DFT results

[r2SCAN+rVV10, from the optical spectrum] BaLuYSn2Se (Pmmn), wavelength: 633, thickness: 10: plasma energy of the free electrons = 2.60 eV